Computed values

Task: estimate the HSE result for CuHoS₂ (100) [Pnma, No. 62] (slab thickness = 6.7 Å) (remark: not the ground state).
Answer: ionization potential 6.03 eV